First-principles data

r2SCAN+U predicts that Mn2SiTeF6 in C2 has a calculated band gap of 3.0 eV.
r²SCAN gives GaTi3N4 in I4/mmm a formation energy of -1.4 eV per atom.
r²SCAN gives tungsten iron boride (W$_{2}$FeB$_{2}$) in Immm, #71 a density of 14.30 g/cm³, a cohesive energy of 6.96 eV/atom and a states at Fermi level of 0.411 per eV per atom.
r²SCAN gives CoNi$_{3}$ intermetallic in P6$_{3}$/mmc, #194 a net magnetic moment of 1.0 μB per atom. In experiments on Co0.25Ni0.75 (alloy, fcc, Fm-3m), the saturation moment per atom is 0.876 μB (298 K).